{"compound": "initially bare Si(100), with buckled dimers (p(2×2)), after adsorbing 13.5 N per nm²", "system": "removal of one surface atom as Si(g), 1.18 nm² cell", "method": "HSE06//r2SCAN+rVV10", "remark": "not checked against measurements; a rebuilt layer, which a real surface needn't reach; an upper bound", "E_removal (easiest site found, any ligands from the surface) [eV]": 5.22}
{"compound": "*CH2CHCH(CH2)O → *CH2CHCHCH2 + *O over Rh(100)", "method": "harmonic transition-state theory on RPBE//rev-vdW-DF2", "lg(k_fwd/s⁻¹) at 200 °C": 7.0, "lg(k_fwd/s⁻¹) at 300 °C": 8.2, "lg(k_fwd/s⁻¹) at 400 °C": 9.0, "log10 of the reverse rate coefficient in s⁻¹ per surface site at 300 °C, for unit coverages of the reacting species": -0.5}
{"compound": "Al", "space_group": "Fm-3m", "system": "suspended (111)-oriented film, 0.69 nm in thickness,, 3 atomic layers, 300 K, current along [10-1]", "method": "PBEsol on rescaled r2SCAN geometries", "remark": "not checked against measurements", "width-normalized ballistic conductance at ΔEF = -0.1 eV [G₀/nm]": 11.3}
{"compound": "SiH3Cl* → SiH3* + Cl* on the Ni-terminated δ-Ni2Si(100) surface (b < a < c setting) with 13.4 Si/nm² preadsorbed", "system": "1.05 nm² cell", "method": "harmonic transition-state theory on rev-vdW-DF2", "remark": "this method missed its lab check on clean surfaces' barriers", "lg(k_fwd/s⁻¹) at 200 °C": 6.4, "lg(k_fwd/s⁻¹) at 300 °C": 7.4, "lg(k_fwd/s⁻¹) at 400 °C": 8.0, "log10 of the fraction of gas-phase collisions with the surface that lead to reaction at 300 °C": -4.4}
{"compound": "clean (110) face of TiO2 in the rutile structure", "system": "surface Ti atom (bonded to 5 O, and to Cl of the adsorbate; 1.3 Å below the adsorbate-free surface's top heavy atom; one of 3 alike) beside the adsorbed product of the step TiCl4 → TiCl3* + Cl*, coverage 0.87 per nm²", "method": "r2SCAN ΔSCF on r2SCAN+rVV10 geometries", "remark": "its lab check passed, but had no case like this; the product may have lower forms; less sure for a transition metal in a compound", "initial-state contribution to the substrate-referenced titanium 2p3/2 binding-energy shift [eV]": 0.20}
{"compound": "Ti2N", "space_group": "P42/mnm", "system": "V_Ti–B complex, B next to 1 N, including the vacancy's formation, B taken from α-rhombohedral B, removed Ti referred to the pure element", "method": "RPBE on rescaled r2SCAN geometries", "remark": "not checked against measurements", "solution energy E_sol excluding zero-point energy [eV]": 3.86}
{"compound": "homogeneous gas-phase protolytic reaction between MoF5I and HI producing MoF4I2 and HF", "method": "transition-state theory with Eckart tunneling on r2SCAN-D4//ωB97X-D3(BJ)", "remark": "the same calculation in ωB97M-V missed its lab check on rates", "log10 k at 100 °C (high-pressure limit, k in cm³ molecule⁻¹ s⁻¹)": -24.2, "log10 k at 200 °C (high-pressure limit, k in cm³ molecule⁻¹ s⁻¹)": -21.9, "log10 k at 300 °C (high-pressure limit, k in cm³ molecule⁻¹ s⁻¹)": -20.4, "log10 k at 400 °C (high-pressure limit, k in cm³ molecule⁻¹ s⁻¹)": -19.3}
{"compound": "isolated Ir atom adsorbed on the basal plane of single-layer 1T-ZrS2", "method": "transition-state theory on r2SCAN+rVV10", "remark": "this method missed its lab check on barriers; the search for paths was incomplete; the prefactor is assumed, and may be tenfold off", "single-path hopping rate in the most favorable direction at 25 °C [s⁻¹]": 7400, "single-path hopping rate in the most favorable direction at 100 °C [s⁻¹]": 570000, "single-path hopping rate in the most favorable direction at 250 °C [s⁻¹]": 8.9e+07, "single-path hopping rate in the most favorable direction at 400 °C [s⁻¹]": 1.6e+09}
{"compound": "wurtzite GaN", "space_group": "P63mc", "system": "defect pair of the Ga vacancy and F on the N site, charge +1, Cs symmetry", "method": "PBEsol at r2SCAN's lattice", "remark": "the ground state's spin is unsure", "interatomic distance d_F–Ga from the defect F, averaged over 3 adjacent Ga atoms [Å]": 2.090}
{"compound": "beta-Ga2O3", "system": "defect pair of a H interstitial defect and the Ga vacancy, on the Ga site with 4 O neighbours at a mean 1.84 Å, net spin 2 μB at charge 0 and 1 μB at charge -1, in a metastable form at charge 0", "method": "HISS", "remark": "one charge is never the lowest (negative U); the spin is unsure; this method missed its lab check", "(0/-1) charge transition level above the VBM [eV]": 1.57, "(0/-1) charge transition level below the CBM [eV]": 3.82}
{"compound": "wurtzite AlN", "space_group": "P63mc", "system": "defect pair of the N vacancy and B on the Al site, net spin 1 μB at charge -2 and 0 μB at charge -3, in a metastable form at charge -2", "method": "DFT (r2SCAN)", "remark": "it has rearranged away from the named sites; one charge is never the lowest (negative U); the same atoms are lower as another defect; such values missed their lab check", "luminescence band width at 0 K for capture of a hole by the defect with charge -3 [eV]": 0.49}
{"compound": "ZnInGaO4", "space_group": "R3m", "system": "Se on the O site, ordered model, (1 Ga + 3 Zn)-coordinated O site, neutral, 1e20 defects/cm³", "method": "PBEsol (partly with r2SCAN force constants) + T-matrix and Boltzmann transport", "remark": "the same calculation in r2SCAN missed its lab check; the real, disordered material conducts heat much less well", "mean rate of pure mass-difference scattering of phonons by defects at 1.5 THz [ns⁻¹]": 0.59}
{"compound": "HfO2", "space_group": "Pca21", "system": "Al on Hf's site next to interstitial H, charge -1, spin 1/2, about C1 symmetry, nucleus: Hf with 7 O at 2.04 to 2.26 Å, 3.22 Å from the atom with the most spin", "method": "PBEsol on HSE06 geometries", "remark": "hardly checked against measurements for such a metal; this charge is never the stable one; the electron may be partly the host's own; the orbital term is left out, and may be large; the isotropic part lacks core polarization", "isotropic hyperfine coupling constant of ¹⁷⁷Hf [MHz]": 7.82, "dipolar ¹⁷⁷Hf hyperfine coupling constant T (A∥ = a_iso + 2T) [MHz]": 8.03}
{"compound": "a-In-Zn-O (cation ratio In:Zn = 1:2)", "system": "O atom (bonded to 3 In and 1 Zn; 3.41 Å from the defect) at an O vacancy (charge 0; the missing O was bonded to 4 Zn; nearest metals Zn at 1.6 Å, Zn at 1.7 Å, Zn at 1.8 Å, Zn at 2.4 Å and Zn at 3.4 Å)", "method": "HSE06 on r2SCAN geometries", "remark": "such values missed their lab check; a learned potential made the glass", "¹⁷O QCC (C_Q) [MHz]": -1.90}
{"compound": "Pd2Al3", "space_group": "P-3m1", "system": "D513 structure, in shear on (10-11) along [-12-10], other stresses relaxed", "method": "DFT (r2SCAN)", "remark": "not checked against measurements; the indices depend on the axes' setting, which may be turned 180° about c from the usual one; approximate; only a few wavevectors were tested", "true stress at the onset of the first instability (elastic) [GPa]": 13.6, "engineering shear strain at which the crystal first becomes unstable [%]": 22.5}
{"compound": "a-InGaZnO (In:Ga:Zn = 1:4:1)", "system": "O atom (bonded to 1 In, 1 Ga and 1 Zn; 3.62 Å from the defect) at an O vacancy (charge 0; the missing O was bonded to 1 In, 1 Ga and 1 Zn; nearest metals Ga at 1.5 Å, In at 1.8 Å, Zn at 2.5 Å, Ga at 3.3 Å and Ga at 3.5 Å)", "method": "DFT (r2SCAN)", "remark": "such values missed their lab check; a learned potential made the glass", "¹⁷O QCC (C_Q) [MHz]": -4.53, "EFG asymmetry parameter η": 0.87}